DFT results

Calculations on defect complex of an oxygen vacancy and an added hydrogen atom near the a-HfO2/a-InGaZnO4 heterointerface (d_int = 6.3 Å (in a-InGaZnO4, from interface #1)) with HSE06 (remark: one site in one model; a nearby site is lower; a lower state of another sort isn't counted; a lower structure may be missing; the passivant doesn't stay bonded at the defect; includes a wider rearrangement of the stack; its depth differs with its charge; not checked against measurements) yield a binding energy of H relative to interstitial H at 5.8 Å into the amorphous InGaZnO4, positive for bound, EF at the a-InGaZnO4 VBM of -0.29 eV and an Eb(H) referenced to H interstitial 5.8 Å inside a-InGaZnO4, bound > 0, EF = midgap of a-InGaZnO4 of -0.29 eV.